Formula & System & Theory & Remark & Result \\
\hline
amorphous In-Ga-Zn oxide (In:Ga:Zn = 1:1:4) & Zn atom (bonded to 4 O; 2.17 Å from the defect) at an O vacancy (charge 0; the missing O was bonded to 1 Ga and 3 Zn; nearest metals Zn at 1.5 Å, Ga at 1.6 Å, Zn at 2.2 Å, Zn at 2.6 Å and Zn at 2.8 Å) & r²SCAN & not checked against measurements; a learned potential made the glass; includes a lasting rearrangement of the glass; with the core hole its sign may differ & initial-state Zn 1s binding-energy shift (relative to its element's mean in the defect-free film) 0.14 eV; initial-state Zn 1s binding-energy shift (relative to the same atom without the defect) 0.22 eV \\
amorphous InGaZnO4 of low density (5.24 g/cm³) & Zn atom (neighbours O at 1.86 and 1.99 Å; H at 1.63 and 1.87 Å; nearest metal Zn at 2.84 Å; 1.63 Å from the defect) at an O vacancy holding two H (charge 0; as two H on metals; the missing O was bonded to 2 Ga and 1 Zn; nearest metals Zn at 1.7 Å, Ga at 2.0 Å, Ga at 2.7 Å, Zn at 2.8 Å and Zn at 3.5 Å) & r²SCAN & not checked against measurements; a learned potential made the glass; includes a lasting rearrangement of the glass; with the core hole its sign may differ & initial-state Zn 1s binding-energy shift (relative to its element's mean in the defect-free film) 1.14 eV; initial-state Zn 1s binding-energy shift (relative to the same atom without the defect) 1.26 eV \\
amorphous InGaZnO_x (In/Ga/Zn molar ratio 2/1/2) & Zn atom (bonded to 4 O; 1.97 Å from the defect) at an O vacancy (charge 0; the missing O was bonded to 2 Ga and 1 Zn; nearest metals Ga at 1.4 Å, Ga at 1.7 Å, Zn at 2.0 Å, Zn at 3.0 Å and In at 3.2 Å) & r²SCAN & not checked against measurements; a learned potential made the glass; with the core hole its sign may differ & initial-state Zn 1s binding-energy shift (relative to its element's mean in the defect-free film) 0.66 eV; initial-state Zn 1s binding-energy shift (relative to the same atom without the defect) 0.33 eV \\
amorphous InGaZnO_x (In/Ga/Zn molar ratio 3/1/2) & Zn atom (bonded to 5 O; 3.12 Å from the defect) at interstitial H (charge -1; as H on metal; nearest metals Zn at 1.6 Å, In at 2.1 Å, Zn at 2.6 Å, Zn at 2.7 Å and Zn at 3.1 Å) & r²SCAN & not checked against measurements; a learned potential made the glass; usually not the lowest form at this charge; without the cell's charged background, about 0.2 eV higher per unit of positive charge; with the core hole its sign may differ & initial-state Zn 1s binding-energy shift (relative to its element's mean in the defect-free film) -0.03 eV; initial-state Zn 1s binding-energy shift (relative to the same atom without the defect) 0.14 eV \\
amorphous Ga-Zn oxide (Ga:Zn = 1:5) & Zn atom (bonded to 4 O; 3.11 Å from the defect) at interstitial H (charge -1; as H on metal; nearest metals Ga at 1.6 Å, Zn at 2.0 Å, Zn at 2.8 Å, Zn at 2.9 Å and Zn at 3.1 Å) & r²SCAN & not checked against measurements; a learned potential made the glass; usually not the lowest form at this charge; includes a lasting rearrangement of the glass; without the cell's charged background, about 0.2 eV higher per unit of positive charge; with the core hole its sign may differ & initial-state Zn 1s binding-energy shift (relative to its element's mean in the defect-free film) -0.18 eV; initial-state Zn 1s binding-energy shift (relative to the same atom without the defect) 0.11 eV \\
amorphous Ga-Zn oxide (Ga:Zn = 5:1) & Zn atom (bonded to 4 O; 2.64 Å from the defect) at interstitial H (charge +1; as a hydroxyl; nearest metals Ga at 2.5 Å, Ga at 2.5 Å, Zn at 2.6 Å, Zn at 2.9 Å and Ga at 3.1 Å) & r²SCAN & not checked against measurements; a learned potential made the glass; without the cell's charged background, about 0.2 eV higher per unit of positive charge; with the core hole its sign may differ & initial-state Zn 1s binding-energy shift (relative to its element's mean in the defect-free film) 0.19 eV; initial-state Zn 1s binding-energy shift (relative to the same atom without the defect) 0.22 eV \\
amorphous InGaZnO_x (In/Ga/Zn molar ratio 1/1/2) & Zn atom (bonded to 4 O; 3.72 Å from the defect) at interstitial H (charge +1; as a hydroxyl; nearest metals Zn at 2.6 Å, In at 2.6 Å, In at 2.8 Å, Zn at 2.8 Å and Ga at 3.0 Å) & r²SCAN & not checked against measurements; a learned potential made the glass; without the cell's charged background, about 0.2 eV higher per unit of positive charge; with the core hole its sign may differ & initial-state Zn 1s binding-energy shift (relative to its element's mean in the defect-free film) 0.37 eV; initial-state Zn 1s binding-energy shift (relative to the same atom without the defect) 0.12 eV \\
amorphous InGaZnO_x (In/Ga/Zn molar ratio 2/1/3) & Zn atom (bonded to 4 O; 3.21 Å from the defect) at an O vacancy (charge 0; the missing O was bonded to 1 In, 1 Ga and 2 Zn; nearest metals Ga at 1.7 Å, In at 1.9 Å, Zn at 2.0 Å, Zn at 2.6 Å and Ga at 2.8 Å) & r²SCAN & not checked against measurements; a learned potential made the glass; it may ionize in a larger cell; with the core hole its sign may differ & initial-state Zn 1s binding-energy shift (relative to its element's mean in the defect-free film) 0.01 eV; initial-state Zn 1s binding-energy shift (relative to the same atom without the defect) -0.19 eV \\
amorphous InZnO_x (In/Zn = 2/1) & Zn atom (bonded to 4 O; 3.33 Å from the defect) at an O vacancy (charge 0; the missing O was bonded to 2 In and 2 Zn; nearest metals In at 1.7 Å, Zn at 2.2 Å, In at 2.4 Å, Zn at 2.6 Å and Zn at 3.3 Å) & r²SCAN & not checked against measurements; a learned potential made the glass; with the core hole its sign may differ & initial-state Zn 1s binding-energy shift (relative to its element's mean in the defect-free film) 0.25 eV; initial-state Zn 1s binding-energy shift (relative to the same atom without the defect) 0.05 eV \\
amorphous InZnO_x (In/Zn = 1/1) & Zn atom (bonded to 5 O; 3.76 Å from the defect) at an O vacancy holding two H (charge +2; as one H on metal and a hydroxyl; the missing O was bonded to 4 In; nearest metals In at 2.0 Å, In at 2.1 Å, In at 2.4 Å, In at 2.6 Å and In at 3.5 Å) & r²SCAN & not checked against measurements; a learned potential made the glass; without the cell's charged background, about 0.2 eV higher per unit of positive charge; with the core hole its sign may differ & initial-state Zn 1s binding-energy shift (relative to its element's mean in the defect-free film) 0.22 eV; initial-state Zn 1s binding-energy shift (relative to the same atom without the defect) 0.24 eV \\
amorphous InZnO_x (In/Zn = 1/2) & Zn atom (bonded to 4 O; 3.72 Å from the defect) at interstitial H (charge -1; as a hydroxyl; nearest metals Zn at 2.5 Å, Zn at 2.5 Å, In at 2.5 Å, Zn at 2.6 Å and Zn at 2.8 Å) & r²SCAN & not checked against measurements; a learned potential made the glass; metals trap two of the electrons, and in HSE06 such forms are almost never as stable as charge +1; without the cell's charged background, about 0.2 eV higher per unit of positive charge; with the core hole its sign may differ & initial-state Zn 1s binding-energy shift (relative to its element's mean in the defect-free film) -0.31 eV; initial-state Zn 1s binding-energy shift (relative to the same atom without the defect) -0.43 eV \\
amorphous InGaZnO_x (In/Ga/Zn molar ratio 4/1/1) & Zn atom (neighbours O at 1.90, 1.97 and 2.01 Å; H at 1.65 Å; nearest metal Ga at 2.89 Å; 1.65 Å from the defect) at interstitial H (charge -1; as H on metal; nearest metals Zn at 1.7 Å, Ga at 1.7 Å, Zn at 2.3 Å, Zn at 2.7 Å and Ga at 3.1 Å) & r²SCAN & not checked against measurements; a learned potential made the glass; usually not the lowest form at this charge; without the cell's charged background, about 0.2 eV higher per unit of positive charge; with the core hole its sign may differ & initial-state Zn 1s binding-energy shift (relative to its element's mean in the defect-free film) 0.37 eV; initial-state Zn 1s binding-energy shift (relative to the same atom without the defect) -0.05 eV \\
amorphous InGaZnO_x (In/Ga/Zn molar ratio 2/1/1) & Zn atom (neighbours O at 1.87, 1.93, 2.07 and 2.10 Å; nearest metal In at 3.02 Å), pristine, quenched model 5 & r²SCAN & not checked against measurements; a learned potential made the glass & initial-state Zn 1s binding-energy shift (relative to its element's mean in the defect-free film) 0.01 eV \\
amorphous InGaZnO_x (In/Ga/Zn molar ratio 5/1/6) & Zn atom (bonded to 5 O; 3.40 Å from the defect) at interstitial H (charge +1; as a hydroxyl; nearest metals Zn at 2.6 Å, Ga at 2.7 Å, Zn at 2.8 Å, Zn at 2.8 Å and In at 2.9 Å) & r²SCAN & not checked against measurements; a learned potential made the glass; without the cell's charged background, about 0.2 eV higher per unit of positive charge; with the core hole its sign may differ & initial-state Zn 1s binding-energy shift (relative to its element's mean in the defect-free film) -0.28 eV; initial-state Zn 1s binding-energy shift (relative to the same atom without the defect) 0.09 eV \\
amorphous Ga-Zn oxide (Ga:Zn = 1:2) & Zn atom (bonded to 4 O; 3.97 Å from the defect) (the higher in shift of 2 such) at an O vacancy holding one H (charge -1; as H on metal; the missing O was bonded to 2 Ga and 1 Zn; nearest metals Ga at 1.6 Å, Ga at 1.7 Å, Zn at 2.1 Å, Zn at 2.6 Å and Zn at 3.5 Å) & r²SCAN & not checked against measurements; a learned potential made the glass; metals trap two of the electrons, and in HSE06 such forms are almost never as stable as charge +1; without the cell's charged background, about 0.2 eV higher per unit of positive charge; with the core hole its sign may differ & initial-state Zn 1s binding-energy shift (relative to its element's mean in the defect-free film) -0.11 eV; initial-state Zn 1s binding-energy shift (relative to the same atom without the defect) 0.03 eV \\
amorphous In-Ga-Zn oxide (In:Ga:Zn = 1:3:2) & Zn atom (bonded to 4 O; 3.96 Å from the defect) at an O vacancy (charge 0; the missing O was bonded to 1 In, 1 Ga and 2 Zn; nearest metals Ga at 1.4 Å, Zn at 1.4 Å, In at 2.5 Å, Zn at 2.7 Å and Zn at 3.4 Å) & r²SCAN & not checked against measurements; a learned potential made the glass; with the core hole its sign may differ & initial-state Zn 1s binding-energy shift (relative to its element's mean in the defect-free film) 0.18 eV; initial-state Zn 1s binding-energy shift (relative to the same atom without the defect) 0.04 eV \\
amorphous In-Ga-Zn oxide (In:Ga:Zn = 5:1:3) & Zn atom (bonded to 4 O; 3.78 Å from the defect) at an O vacancy holding two H (charge 0; as two H on metals; the missing O was bonded to 2 In and 1 Zn; nearest metals In at 2.1 Å, In at 2.1 Å, Zn at 2.2 Å, In at 3.2 Å and Zn at 3.2 Å) & r²SCAN & not checked against measurements; a learned potential made the glass; with the core hole its sign may differ & initial-state Zn 1s binding-energy shift (relative to its element's mean in the defect-free film) -0.34 eV; initial-state Zn 1s binding-energy shift (relative to the same atom without the defect) -0.01 eV \\
amorphous InGaZnO_x (In/Ga/Zn molar ratio 1/3/6) & Zn atom (bonded to 3 O; to 4 O without the defect; 2.92 Å from the defect) at an O vacancy (charge +2; the missing O was bonded to 1 Ga and 3 Zn; nearest metals Ga at 2.1 Å, Zn at 2.4 Å, Zn at 2.4 Å, Zn at 2.6 Å and Zn at 2.9 Å) & r²SCAN & not checked against measurements; a learned potential made the glass; includes a lasting rearrangement of the glass; without the cell's charged background, about 0.2 eV higher per unit of positive charge; with the core hole its sign may differ & initial-state Zn 1s binding-energy shift (relative to its element's mean in the defect-free film) 0.71 eV; initial-state Zn 1s binding-energy shift (relative to the same atom without the defect) 0.58 eV \\
amorphous InGaZnO_x (In/Ga/Zn molar ratio 4/2/3) & Zn atom (bonded to 4 O; 2.66 Å from the defect) at an O vacancy holding one H (charge -1; as H on metal; the missing O was bonded to 2 In and 1 Ga; nearest metals Ga at 1.7 Å, In at 2.1 Å, Zn at 2.7 Å, In at 3.4 Å and Zn at 3.5 Å) & r²SCAN & not checked against measurements; a learned potential made the glass; it may ionize in a larger cell; metals trap two of the electrons, and in HSE06 such forms are almost never as stable as charge +1; includes a lasting rearrangement of the glass; without the cell's charged background, about 0.2 eV higher per unit of positive charge; with the core hole its sign may differ & initial-state Zn 1s binding-energy shift (relative to its element's mean in the defect-free film) -0.52 eV; initial-state Zn 1s binding-energy shift (relative to the same atom without the defect) -0.23 eV \\
amorphous In-Ga-Zn oxide (In:Ga:Zn = 3:1:1) & Zn atom (neighbours O at 1.98, 2.00, 2.02, 2.08 and 2.11 Å; nearest metal Ga at 2.79 Å), defect-free, quenched sample 2 & r²SCAN & not checked against measurements; a learned potential made the glass & initial-state Zn 1s binding-energy shift (relative to its element's mean in the defect-free film) -0.24 eV \\
amorphous InZnO_x (In/Zn = 1/5) & Zn atom (bonded to 5 O; 3.31 Å from the defect) at interstitial H (charge -1; as H on metal; nearest metals Zn at 1.6 Å, Zn at 1.7 Å, Zn at 2.4 Å, Zn at 2.6 Å and Zn at 3.1 Å) & r²SCAN & not checked against measurements; a learned potential made the glass; usually not the lowest form at this charge; without the cell's charged background, about 0.2 eV higher per unit of positive charge; with the core hole its sign may differ & initial-state Zn 1s binding-energy shift (relative to its element's mean in the defect-free film) -0.01 eV; initial-state Zn 1s binding-energy shift (relative to the same atom without the defect) 0.00 eV \\
amorphous InZnO_x (In/Zn = 1/3) & Zn atom (bonded to 4 O; 3.67 Å from the defect) at interstitial H (charge -1; as H on metal; nearest metals Zn at 1.7 Å, In at 1.9 Å, Zn at 2.6 Å, Zn at 2.8 Å and Zn at 3.2 Å) & r²SCAN & not checked against measurements; a learned potential made the glass; usually not the lowest form at this charge; without the cell's charged background, about 0.2 eV higher per unit of positive charge; with the core hole its sign may differ & initial-state Zn 1s binding-energy shift (relative to its element's mean in the defect-free film) -0.38 eV; initial-state Zn 1s binding-energy shift (relative to the same atom without the defect) 0.00 eV \\